DFT results

| crystal | case | functional | remark | E_ads − E_ads(clean surface), positive if weaker [eV] |
|---|---|---|---|---|
| Rh(CH2CHCH2)3 adsorbed on Rh(111) precovered with 12.7 H per nm² | 1.57 nm² cell | r²SCAN+rVV10//rev-vdW-DF2 | the same calculation in rev-vdW-DF2 missed its lab check on clean surfaces; it may split as it lands; the slab's lower magnetic state isn't used | 0.16 |
| NH₂ on Mo(110) in the presence of preadsorbed Cp (2.3 × 10¹⁴ cm⁻²) | 1.75 nm² of surface per periodic cell | rev-vdW-DF2 | this method missed its lab check on clean surfaces; the clean surface's cell may differ in width | 0.13 |